First-principles data

compound; space group; system; functional; result
SiGe4C; P3m1; -; DFT-r2SCAN; min. optical phonon freq. at Γ (imag. as negative) 69.88 1/cm
MgZr3; I4/mmm; (001) in-plane biaxial strain of +1.5%; DFT-r2SCAN; min. optical phonon freq. at Γ (imag. as negative) 109.6 1/cm
chalcopyrite silver aluminum sulfide; -; (110) in-plane biaxial strain of +1.2%; DFT-r2SCAN; min. optical phonon freq. at Γ (imag. as negative) 37.01 1/cm
rhombohedral arsenic telluride; -; -; PET-OMAD-S+D3(BJ) (machine-learned potential); min. optical phonon freq. at Γ (imag. as negative) 70.16 1/cm
L10 TaIr; -; +1.5% axial strain along [100] at fixed cross-section; DFT (LDA); min. optical phonon freq. at Γ (imag. as negative) 123.4 1/cm
Sc3RuAg2; P4/mmm; ε_[001] = -1%, uniaxial; DFT-r2SCAN; min. optical phonon freq. at Γ (imag. as negative) 76.74 1/cm
Tl3NbO4; Imm2; at a pressure of 6 GPa; DFT-r2SCAN; "min. optical phonon freq. at Γ (imag. as negative) 41.26 1/cm; ⟨ε∞⟩ 5.799; direction-averaged n(0) 2.408"
LaNiPdAs2; I-4m2; biaxially strained by +1.5% in the (110) plane, cell otherwise fixed; DFT-PBEsol; min. optical phonon freq. at Γ (imag. as negative) -34.08 1/cm
Ba3CaS4; Cmmm; -; PET-OMAD-S (machine-learned potential); "min. optical phonon freq. at Γ (imag. as negative) 60.43 1/cm; lattice thermal conductivity at room temperature, averaged over x, y and z 2.933 W m-1 K-1; average lattice thermal conductivity of the isotopically pure crystal at room temperature 2.942 W m-1 K-1"
HfCuGe; P63/mmc; -; PET-OMat-S (machine-learned potential); min. optical phonon freq. at Γ (imag. as negative) 74.30 1/cm
LaZr3; P-6m2; -; PET-OMat-S (machine-learned potential); min. optical phonon freq. at Γ (imag. as negative) 39.12 1/cm
Ti6Nb3NiPd2; Cmmm; sheared by +2.25% between the [100] and [001] axes; DFT-PBEsol; min. optical phonon freq. at Γ (imag. as negative) 82.10 1/cm
Ba2Ag2CoO2Se2; I4/mmm; -; DFT-PBEsol; min. optical phonon freq. at Γ (imag. as negative) 50.24 1/cm
BaSiTe3; C2/m; -; DFT-PBEsol; min. optical phonon freq. at Γ (imag. as negative) 26.23 1/cm
Sc2AgP2O; C2/m; -; DFT-PBEsol; min. optical phonon freq. at Γ (imag. as negative) 92.71 1/cm
TaWRu4Rh2; C2/m; -; DFT-PBEsol; "min. optical phonon freq. at Γ (imag. as negative) 75.26 1/cm; electron-phonon coupling constant λ 0.483; 300 K electron mean free path 6.547 nm"
beta-hafnium molybdate; -; (001) in-plane biaxial strain of +2%; DFT-r2SCAN; "min. optical phonon freq. at Γ (imag. as negative) 66.69 1/cm; ⟨ε∞⟩ 4.410; direction-averaged n(0) 2.100"
YCuMnGe2; I-4m2; -; DFT-HSE06; min. optical phonon freq. at Γ (imag. as negative) 91.68 1/cm
K4AgCl5; R-3m; -; PBEsol0; min. optical phonon freq. at Γ (imag. as negative) 39.87 1/cm
C3Si2; Imm2; -; GFN1-xTB (tight binding); min. optical phonon freq. at Γ (imag. as negative) 63.16 1/cm
MgY2ScN; P4/mmm; -; SevenNet-0 (machine-learned potential); min. optical phonon freq. at Γ (imag. as negative) 96.28 1/cm
BaMgTe2; R-3m; -; PET-OMAD-S (machine-learned potential); "min. optical phonon freq. at Γ (imag. as negative) 82.94 1/cm; lattice thermal conductivity at room temperature, averaged over x, y and z 1.636 W m-1 K-1; κL (⊥ c, 300 K) 1.331 W m-1 K-1; phonon thermal conductivity along the c-axis at room temperature 2.245 W m-1 K-1; average lattice thermal conductivity of the isotopically pure crystal at room temperature 1.650 W m-1 K-1"
SrMgLaIn; P4mm; -; PET-MAD-S 1.6 (machine-learned potential); min. optical phonon freq. at Γ (imag. as negative) 77.50 1/cm
CuGePS; R3m; sheared by +1.12% between the [1-100] and [11-20] axes; PET-OMAD-S (machine-learned potential); min. optical phonon freq. at Γ (imag. as negative) 65.85 1/cm